Calculated properties

We ran r²SCAN+rVV10 on an F atom (bonded to Hf of the surface; accepting an H bond from O) of reacted XeF2 (split into Xe (with no bond to the surface) and 2 × F (on Hf)) on hydroxylated m-HfO2(-111) termination (per nm²: 2.3 terminal OH, 2.3 μ-OH, 2.3 H2O) (coverage 0.76 × 10¹⁴ cm⁻²) (remark: other products may be lower) and found that its fluorine–hafnium bond distance to the surface is 2.01 Å, its hydrogen-bond distance to the H of the donor O–H group is 1.95 Å and its height h above the top non-H atom of the adsorbate-free slab is 0.1 Å.